formula & symmetry & case & theory & result \\
\hline
SrZrIn$_{6}$ & P4/mmm, tetragonal & aluminum replacing indium (next to 8 In, 2 Sr and 2 Zr), doped with 8.33% aluminum & r2SCAN & cell length a 4.603 Å; length of lattice vector c 9.216 Å; average nearest-neighbor distance at the 12-coordinate dopant site 3.226 Å; ΔV/V (per-atom volumes) -2.127 % \\
tungsten disulfide (WS$_{2}$) & - & bromine replacing sulfur in a sheet, 1 out of 24 & PBE & cell length a 3.195 Å; thickness d from the bottommost to the topmost atom 3.457 Å; average nearest-neighbor distance at the 3-coordinate dopant site 2.669 Å; areal strain based on area per atom 0.559 % \\
MoSeTe & P3m1 & - & rev-vdW-DF2 & cell length a 3.418 Å; length of lattice vector c 27.07 Å; mass per unit volume 7.336 g cm⁻³; mean nearest-neighbour (NN) spacing 2.611 Å; average layer spacing d$_{avg}$ 6.767 Å \\
SnGe$_{7}$ & P3m1, trigonal & - & PBEsol & cell length a 4.084 Å; length of lattice vector c 13.47 Å \\
In$_{5}$AlSb$_{6}$ & Pmm2, orthorhombic & - & PBEsol & cell length a 4.564 Å; b lattice parameter 13.72 Å; length of lattice vector c 6.452 Å \\
PaSO & F$\bar{4}$3m, cubic & phosphorus replacing sulfur, 1 out of 8 & r2SCAN & cell length a 6.037 Å; average nearest-neighbor distance at the 4-coordinate dopant site 2.629 Å; ΔV/V (per-atom volumes) 0.454 % \\
MgZn$_{5}$Te$_{6}$ & P1, triclinic & iodine replacing tellurium (site 6 of 6), 1 out of 12 & PBEsol & cell length a 4.405 Å; b lattice parameter 7.090 Å; length of lattice vector c 11.47 Å; average nearest-neighbor distance at the 4-coordinate dopant site 2.908 Å; ΔV/V (per-atom volumes) 1.670 % \\
rock-salt scandium phosphide & Fm$\bar{3}$m, cubic & zirconium replacing scandium, doped with 25% zirconium & PBEsol & cell length a 5.244 Å; average nearest-neighbor distance at the 6-coordinate dopant site 2.622 Å; ΔV/V (per-atom volumes) -0.559 % \\
L21 Ni$_{2}$ZnGe & - & - & PBEsol & cell length a 5.728 Å \\
Zr$_{2}$S$_{3}$Se & P3m1, trigonal & chlorine replacing sulfur (site 1 of 3), 1 out of 12 & PBE+D3(BJ) & cell length a 3.642 Å; length of lattice vector c 11.64 Å; average nearest-neighbor distance at the 3-coordinate dopant site 2.671 Å; ΔV/V (per-atom volumes) -0.104 % \\
In & Im-3m & Ag substituting for In, 1 in 32 & r2SCAN & cell length a 3.747 Å; average nearest-neighbor distance at the 8-coordinate dopant site 3.046 Å; ΔV/V (per-atom volumes) -1.194 % \\
Ru$_{2}$CoCuAl$_{2}$ & P2/m, monoclinic & - & PBE & cell length a 4.104 Å; b lattice parameter 3.024 Å; length of lattice vector c 6.565 Å; mass per unit volume 8.122 g cm⁻³; mean nearest-neighbour (NN) spacing 2.534 Å; average distance from Cu to its 8 nearest neighbors 2.541 Å \\